We ran PET-OMAD-S (machine-learned potential) on Ca3IrIn3Ge2 (P-62m) (remark: without LO-TO splitting) and found that its ω_max(Γ) is 202 cm-1.
When W4C3Si (P63/mmc) is calculated with MACE-MPA-0 (machine-learned potential), the elastic modulus C44 is 70.72 GPa and the Poisson's ratio from the Hill-averaged bulk and shear moduli is 0.368.
We ran PBEsol on a film with its surfaces parallel to the (101) planes of RuW₄V₅ (about 9 Å thick ({510} on the underlying cubic axes), with Cr for the outermost V) and found that its electron work function is 4.13 eV.
We ran HSE06 on silicon at the arsenic position (next to 1 Al and 3 Ga) in Al₃Ga₅As₈ (P4̄m2) (1 in 32) and found that its calculated energy gap between occupied and unoccupied states is 0.000 eV.
When a film with its surfaces parallel to the (100) planes of SnPd₂Pt₂ (about 9 Å thick ({100} on the underlying tetragonal axes)) is calculated with r2SCAN, the N(E) within ~0.2 eV of E_F is 0.653 states/eV per atom.
We ran HSE06 on ruthenium at the rhodium position (next to 8 Rh and 4 V) in GaRh₆V (P4/mmm) (1 in 24) and found that its N(E) within ~0.4 eV of E_F is 0.549 states/eV per atom.
When In₂Ag₂GeO₆ (C2/m) is calculated with PBEsol, the atomic volume is 14.6 Å3/atom.
We ran HSE12s on the (100) facet of Sn₃Au₃K (Pmmn) (11.6 Å film) (remark: doubtful: it includes the strain energy of another functional's geometry) and found that its surface energy per unit area is 0.46 J m⁻².
We ran PBEsol on the (110) facet of Co₄Fe (I4/m) (13.2 Å film) and found that its magnetic moment is 1.93 μ_B/atom.
We ran LDA on nitrogen at the oxygen position (3-fold site) in AlIn₂ScO₆ (C2/m) (1 in 24) (remark: doubtful: it includes the strain energy of another functional's geometry) and found that its substitution energy is 4.70 eV.
We ran LDA on hafnium at the niobium position (site 1 of 2) in IrNb (Pmma) (1 in 12) (remark: doubtful: it includes the strain energy of another functional's geometry) and found that its substitution energy is -0.48 eV.
When neutral selenium on the tin site in SnHf₂SSe₅ (P3m1) (36-atom cell) is calculated with r2SCAN+rVV10, the calculated width of the largest electronic gap close to E_F is 0.725 eV and the calculated energy gap between occupied and unoccupied states is 0.725 eV.
When aluminum at the ruthenium position in L12 Ru₃Nb (1 in 24) is calculated with LDA, the N(E) within ~0.4 eV of E_F is 1.056 states/eV per atom.
We ran LDA on Po₆Bi₅AsSe₃ (Cm) (remark: doubtful: it includes the strain energy of another functional's geometry) and found that its formation energy referenced to the R3̄m phases of Po₂As₂Se and Po₂Bi₂Se is 13.93 meV atom⁻¹.
When the (110) surface of TaMn2Ge (Fm-3m) (6.2 Å film) is calculated with CHGNet 0.3.0 (machine-learned potential), the surface energy per unit area is 1.18 J m⁻².
We ran PBEsol on the (100) facet of In₂PdIrBa (P4/nmm) (9.3 Å film) and found that its surface energy per unit area is 0.85 J m⁻².
When the (100) facet of CoCuLaP₂ (I4̄m2) (5.9 Å film) is calculated with HSEsol, the magnetic moment is 0.20 μ_B/atom.
We ran LDA on a neutral missing radium atom in Sr₂RaS₃ (P3̄m1) (24-atom cell) (remark: doubtful: the moment doesn't fit the electron count, so bands are partly filled on this k-mesh) and found that its net magnetic moment of the simulation cell (spin only) is 1.564 μB and its highest spin magnetic moment among all atomic sites is 0.161 μB.
We ran PBEsol on Ba2Sr2CuAgSb2 (P-4m2) and found that its 50th-percentile optical transition energy is 0.694 eV and its formation energy referenced to the F4̄3m phases of BaSrAgSb and BaSrCuSb is 0.599 meV atom⁻¹.
When Co substituting for Ge in GeSe2 (I-42d) (1 in 10) is calculated with r2SCAN, the net magnetic moment of the simulation cell (spin only) is 3 μB and the highest spin magnetic moment among all atomic sites is 1.942 μB.
When a neutral La interstitial in Ba3LaFe2O9 (P-3m1) (30-atom cell) is calculated with PBEsol, the largest displacement magnitude among host-lattice atoms is 1.345 Å.
When Ti₈C₅ (R3̄m) is calculated with PBEsol, the N(E) within ~0.4 eV of E_F is 0.505 states/eV per atom.
We ran HSE06 on the (100) facet of FePdOTe (P4/nmm) (7.7 Å film) (remark: doubtful: it includes the strain energy of another functional's geometry) and found that its surface energy per unit area is 0.64 J m⁻².
When a neutral native antimony interstitial in Au₂NiSb₆ (P3̄1m) (27-atom cell, from the pure elements) is calculated with PBEsol, the formation enthalpy is 0.74 eV.